First-principles data

DFT-r2SCAN run on Na2Au2Si (C2/c) finished: Fermi-level density of states g(EF) in the presence of SOC = 0.26 per eV per atom
DFT-r2SCAN run on ScHf2Rh2 (Cmcm) finished: Fermi-level density of states g(EF) in the presence of SOC = 0.62 per eV per atom, spin-orbit-corrected cohesive energy E_coh = 6.07 eV per atom
r2SCAN+rVV10 run on BiSc6Te5 (C2/m) finished: Fermi-level density of states g(EF) in the presence of SOC = 0.67 per eV per atom
DFT-r2SCAN run on Y2AlSn (P21/m) finished: Fermi-level density of states g(EF) in the presence of SOC = 0.65 per eV per atom
DFT-r2SCAN run on Ni4AuAl3 (P4/mmm) finished: Fermi-level density of states g(EF) in the presence of SOC = 0.55 per eV per atom
DFT-r2SCAN run on MgRhBi2 (P-3m1) finished: Fermi-level density of states g(EF) in the presence of SOC = 0.42 per eV per atom
DFT-r2SCAN run on Ta3As (I-4) finished: Fermi-level density of states g(EF) in the presence of SOC = 0.46 per eV per atom
DFT-r2SCAN run on CaPdSn (P-62m) finished: Fermi-level density of states g(EF) in the presence of SOC = 0.43 per eV per atom